When a (101)-oriented surface of Ta4NiP [P4/mcc, no. 124] (d_slab = 5.7 Å) is calculated with r2SCAN+rVV10, the electronic density of states near the Fermi level (within about 0.2 eV) is 0.944 states/eV per atom.